DFT results

N on O's site in a stack of monoclinic HfO2(010) between TiN(001) electrodes with 7.5 more O per nm², 10.0 Å from the electrode's outer plane at interface 1, in the monoclinic HfO2, at a site bonded to 3 Hf, 9.4×10¹³ per cm² by DFT-HSE06 (remark: one site in one model; far spins add noise; not checked against measurements) → E_form (EF = electrode Fermi level, μ referenced to molecular N2 and O2) 4.22 eV